DFT results

harmonic transition-state theory on optB88-vdW//rev-vdW-DF2 run on the reaction NH3* + F* → NH2* + HF* on Si-terminated HfSi(210) (axes b < c < a) (remark: the same calculation in rev-vdW-DF2 missed its lab check on barriers) finished: log₁₀(k1/s⁻¹), forward step, per site with θ = 1 for each adsorbed reactant, T = 200 °C = -7.9, log₁₀(k1/s⁻¹), forward step, per site with θ = 1 for each adsorbed reactant, T = 300 °C = -4.5, log₁₀(k1/s⁻¹), forward step, per site with θ = 1 for each adsorbed reactant, T = 400 °C = -2.1, log₁₀(k_−1/s⁻¹), reverse step, per site with θ = 1 for each reacting adsorbate, T = 300 °C = 10.3
r²SCAN ΔSCF on r²SCAN+rVV10 geometries run on hydroxylated α-Al2O3(0001), with 15.3 bridging OH per nm², surface O atom (bonded to 2 Al, and to Al of the adsorbate; 0.1 Å below the adsorbate-free surface's top heavy atom; one of 2 alike) beside the adsorbed product of the step O-H* + O-AlMe2* → (O)2AlMe* + CH4 (earlier: AlMe3 monomer binds at O-H and loses Me as CH4), coverage 0.73 per nm² (remark: its lab check passed, but had no case like this; the product may have lower forms) finished: O 1s core ionization energy (relative to the vacuum level of the surface with no adsorbate, calibrated using one experimental peak) = 534.07 eV, O 1s relative binding energy (substrate line set to zero) = -0.17 eV, initial-state term of ΔEB(O 1s) relative to the substrate line = -0.62 eV, final-state contribution to the O 1s core-level shift relative to the substrate peak = 0.45 eV
RPBE run on Ru replacing Si at the Σ5 (310) symmetric tilt boundary about [001] in fluorite-structured NiSi2, solute concentration at the boundary of 1 atom/0.92 nm² (remark: not checked against measurements; may depend strongly on the coverage; the fracture surfaces are metastable; the cut leaves faces that lie above the crystal's plain ones) finished: change in ideal work of separation per segregant atom, Rice-Wang thermodynamic model, segregant at its most favourable site on either fracture surface (negative if embrittling) = 0.46 eV
ωB97M-V/C-PCM//B3LYP-D4 run on cleavage of the Si-N bond in Si(NH2)2(OH)-N(SiH3)2 (Si3N4 cluster model) by aqueous F⁻ in the presence of NH4⁺, 3 additional explicit water molecules, 1 M preassociated etchant, associative pathway (remark: this method missed its lab check) finished: Gibbs free energy of the reactant complex relative to the separated reactants at 25 °C = 13.8 kJ mol⁻¹, free energy of the Si–F bond-forming transition state TS1 relative to the isolated reactants at 25 °C = 51.3 kJ mol⁻¹, G(first intermediate, adduct) − G(separated reactants) at 25 °C = -2.9 kJ mol⁻¹, Gibbs free energy of the second transition state (H transfer) relative to the separated reactants at 25 °C = 45.9 kJ mol⁻¹, ΔG(separated reactants → adduct Int2) at 25 °C = 30.0 kJ mol⁻¹, Gibbs free energy of TS3 (Si–O bond formation with H transfer) relative to the separated reactants at 25 °C = 57.0 kJ mol⁻¹
transition-state theory on RPBE//r²SCAN+rVV10 run on H/Si0.5Ge0.5(100)-(2×1) with 1 H on every dimer atom, reaction Si-H* + AlCl3 → Si-AlCl2* + HCl (ligand exchange on a hydrogen-ended surface), A = 1.22 nm² per surface cell (remark: not checked against measurements; one random arrangement of the alloy) finished: log10(rate/s⁻¹) per free site from the gas at 1 Torr, 100 °C = -18.0, log10(rate/s⁻¹) per free site from the gas at 1 Torr, 200 °C = -13.8, log10(rate/s⁻¹) per free site from the gas at 1 Torr, 300 °C = -11.0, log10(rate/s⁻¹) per free site from the gas at 1 Torr, 400 °C = -9.0
r²SCAN ΔSCF on HSE06 geometries run on Al2SiO5 layer on the (0001) surface of GaN, O atom (bonded to 1 Si at 1.67 Å and 2 Al at 1.76 to 1.79 Å; 3.1 Å from the defect's centre; 2.3 Å into the amorphous Al2SiO5 from the interface at the Ga face (0001) of GaN) at a Ga dangling bond (backed by three N) with added Cl (charge 0; 0.1 Å into the GaN from the interface at the Ga face (0001) of GaN) in a stack (remark: atoms' shifts narrowly missed their lab check; one small model of the interface; includes a wider rearrangement of the stack) finished: O 1s CLS vs. mean BE inside defect-free a-Al2SiO5 = 0.56 eV
rev-vdW-DF2 + harmonic transition-state theory run on near-surface diffusion of N deeper into Al/Ni-terminated NiAl(110), weakest-bound of 7 N adatoms per supercell (10.0 atoms/nm²), from its preferred subsurface site in the top 2.15 Å to its preferred site 2.15 to 4.3 Å below the surface, others still adsorbed (remark: not checked against measurements; the layer reconstructs the surface, and other reconstructions may be lower) finished: log₁₀ rate constant (s⁻¹) at 200 °C = 9.0, log₁₀ rate constant (s⁻¹) at 300 °C = 9.7, log₁₀ rate constant (s⁻¹) at 400 °C = 10.2
RPBE run on Co(0001)-supported Nb4 cluster, energetically preferred flat adsorption geometry finished: shortest Nb-Nb distance in the cluster = 2.63 Å, d_min to surface Co = 2.31 Å, Q_Bader of the cluster = 1.66 e, Hirshfeld net spin population N↑ − N↓ of the cluster = 0.2 Bohr magnetons, binding energy of the cluster to the surface, relative to the free cluster in the same frozen geometry (positive if bound) = 12.06 eV
r2SCAN run on Mg at the coincidence interface of Ru(0001) with Si-terminated 3C-SiC(111), substituting for Ru 1.2 Å from the interface plane, one solute atom per 0.76 nm², matched at 4:3 surface cells, rotated by 30°, SiC strained by 1.4% and 1.4% (remark: not checked against measurements; an idealized interface, with no sites tried inside the SiC) finished: solute binding energy relative to a substitutional site in bulk Ru, negative if bound = -0.53 eV
TASK on r²SCAN geometries run on ZnO (P63mc) with Lu on 1.39% of the Zn sites (5.9×10²⁰ cm⁻³), periodic array of neutral dopants, at the undoped r2SCAN lattice, no spin-orbit coupling (remark: the same calculation in HSE06 missed its lab check) finished: Burstein–Moss shift of the undoped host at the same electron concentration in the rigid-band approximation = 0.882 eV, electron effective mass from the plasma frequency (undoped host, rigid bands, same n) = 0.398 m_e, unscreened intraband plasma energy ħω_p of the dopant-free host with the Fermi level rigidly shifted to the same electron density = 1.43 eV
HSE06 run on beta-Si3N4, germanium–vacancy complex (Ge_Si–V_N), charge-state-specific ground-state geometry (remark: not checked against measurements) finished: V_rel (q = -1, EF = VBM) = 0.7 Å³, relaxation volume for q = -1, EF at the CBM = -1.5 Å³, formation energy shift per percent of tensile biaxial (001) strain, q = -1, at EF = EV = 172 meV/%, strain derivative of the defect formation energy for uniaxial stress along [100] (tensile strain positive), charge state -1, EF at the VBM, minimum over defect orientations = 0 meV/%, max ∂E_form/∂ε for [100] uniaxial stress, tension positive, maximum taken over orientations, charge state q = -1, εF = VBM = 104 meV/%
harmonic transition-state theory on r²SCAN+rVV10//rev-vdW-DF2 run on breakup of surface-bound HCOOH into adsorbed HCO and OH fragments on the (0001) face of ruthenium already carrying 5.9 CO per square nanometer, in-plane cell area 1.02 nm² (remark: the same calculation in rev-vdW-DF2 missed its lab check on clean surfaces' barriers) finished: log10 k_fwd (s⁻¹) at 200 °C = 8.3, log10 k_fwd (s⁻¹) at 300 °C = 9.1, log10 k_fwd (s⁻¹) at 400 °C = 9.6
TASK run on oxygen vacancy (V_O) close to the interface between amorphous La2O3 and amorphous SiO2, 3.1 Å from interface 1 in a-La2O3, coordinated by 4 La (remark: one site in one model; a lower structure may be missing; the same calculation in HSE06 missed its lab check) finished: disproportionation energy U_eff for 2 D^q → D^(q+1) + D^(q−1), q = +1 = 0.31 eV
r2SCAN run on initially bare TiN(100), then modified (added H: 8.4 per nm²), recoil ejection of NH3 from the surface, kick along the outward normal to the group NH3 as a whole, which has 1 N-Ti bond to the surface and whose N lies 0.65 Å below the highest atom, 0.71 nm² cell at 0 K finished: pre-recoil N–Ti bond distance between the kicked species and the surface = 2.22 Å, mean N-H bond length within the group before the kick = 1.03 Å, initial net Bader charge of the group = 0.02 e, q(N) of the kicked atom (Bader partitioning, before recoil) = -1.34 e, average net atomic charge (Bader) per Ti atom bonded to it before the recoil is applied = 1.77 e
r2SCAN run on near-interface V_O–N defect in the m-HfO2(001)/a-SiO2 stack, distance to interface 1 = 2.5 Å, in m-HfO2 (remark: one site in one model; the same calculation in HSE06 missed its lab check) finished: thermodynamic transition level ε(+2/-1) referenced to the valence band maximum of monoclinic HfO2 = 0.96 eV
r²SCAN+rVV10 run on HfO2 (amorphous), one triplet O2 molecule, TS structure, migration bottleneck in one model cell, d(center–nearest atom) = 1.52 Å in the pristine glass, shortest contact r(O···O) = 2.11 Å (remark: a learned potential made the glass; bonds of the glass change; the search can miss sites where the gas takes an electron or reacts; for the intact gas, which may also react with the glass; the gas only turns or shifts at the saddle; the gas is partly an ion, which semilocal DFT favours; some of the gas's spin passes to the glass; a lower path may be missing) finished: molecular Bader charge = -0.66 e, spin moment on the molecule normalized to the free-molecule value = 0.59, bond distance within the molecule = 1.334 Å, greatest distance moved by any atom of the glass = 0.91 Å, strain energy stored in the glass = 3.11 eV
HSE06 run on c-Si, selenium–tellurium complex (Se_Si–Te_Si), charge +1, spin 1/2, about C3v symmetry, nucleus: Te with 3 Si at 2.57 Å, part of the defect, 4.08 Å from the atom with the most spin (remark: probably depends on the cell's size; sensitive to the k-mesh; the isotropic part lacks core polarization; in a test radical the isotropic part was over 25% off the all-electron value) finished: ¹²⁵Te isotropic hyperfine parameter a = -468 MHz, anisotropic ¹²⁵Te hyperfine constant b (A∥ = a + 2b) = -5.60 MHz
TASK run on carbon substituting for oxygen together with added hydrogen near the amorphous Al2O3/amorphous InGaZn4O7 interface, at a depth of 6.6 Å in amorphous InGaZn4O7 from interface 1 (remark: one site in one model; a metastable level in HSE06; the passivant doesn't stay bonded at the defect; includes a wider rearrangement of the stack; the same calculation in HSE06 missed its lab check) finished: (+1/0) charge transition level above the VBM of amorphous InGaZn4O7 = 1.19 eV
PBEsol run on grain boundary diffusion of Si along the Σ7 (321)[-111] symmetric tilt boundary in fcc Rh (remark: the same calculation in r2SCAN missed its lab check) finished: excess energy of Si on a substitutional site over the most favorable Si configuration there = 0.00 eV, energy of the Si–vacancy pair on the Rh lattice sites above the Si ground-state configuration there = 0.88 eV, ΔE of the Si interstitial or interstitialcy vs. the most stable Si configuration there = 0.40 eV
r2SCAN run on InGaZnO4 [P2/m, #10], sulfur incorporated on the oxygen sublattice, Ga and Zn ordered in rows, charge 0, Cs symmetry, atom: the defect's S, with 1 Ga and 3 In as neighbours (remark: the structure may be metastable in r2SCAN) finished: highest single-atom vibrational wavenumber with all other atoms frozen = 448 cm⁻¹, Einstein wavenumber along the intermediate principal axis (all other atoms fixed) = 300 cm⁻¹, lowest principal Einstein frequency of the atom with the rest of the lattice held fixed = 292 cm⁻¹
collision-limit rate theory on PBE0-D3(BJ)//ωB97X-D3(BJ) run on gas-phase ligand-exchange reaction Ti(C2H5)F3 + Zn(C2H5)2 → Ti(C2H5)2F2 + Zn(C2H5)F (remark: not checked against measurements; no saddle was found, and the real rate may be far lower) finished: log10 rate constant (upper bound, cm3 molecule-1 s-1, 100 °C, high-P limit) = -22.3, log10 rate constant (upper bound, cm3 molecule-1 s-1, 200 °C, high-P limit) = -19.6, log10 rate constant (upper bound, cm3 molecule-1 s-1, 300 °C, high-P limit) = -17.8, log10 rate constant (upper bound, cm3 molecule-1 s-1, 400 °C, high-P limit) = -16.5
HSE06 run on m-ZrO2, lanthanum–titanium complex (La_Zr–Ti_Zr), spin-1/2 center with charge 0 and roughly C1 symmetry (remark: a lower, rearranged state exists) finished: net unpaired spin on all lanthanum atoms combined = 0.01 electrons, net unpaired spin on all oxygen atoms combined = 1.04 electrons, net unpaired spin on all titanium atoms combined = -0.02 electrons, net unpaired spin on all zirconium atoms combined = -0.03 electrons
r²SCAN with semicore states run on non-crystalline In–Ga–Zn oxide with [In]:[Ga]:[Zn] = 5:1:6, In atom (bonded to 6 O at 2.07 to 2.58 Å), no defects, quench #6 (remark: such values missed their lab check, which had only other elements; a learned potential made the glass) finished: nuclear quadrupole interaction constant C_Q(¹¹⁵In) = 271 MHz
r2SCAN run on F (interstitial) at the (110) RuAl // (0001) Ti coincidence interface, area per solute 1.26 nm², surface cell ratio 10:18, relative rotation 5.3°, residual Ti strain -2.2% / -4.2% (remark: this method missed its lab check; an idealized interface, with no sites tried inside the Ti; a lower, rearranged form isn't counted; the conductor would break within itself first) finished: change in Griffith work of interfacial separation per solute atom (Rice-Wang, negative if embrittling), solute on the RuAl fracture surface = -0.43 eV, shift in the work of separation per unit interface area due to segregation, for cleavage leaving the solute on RuAl = -0.05 J/m2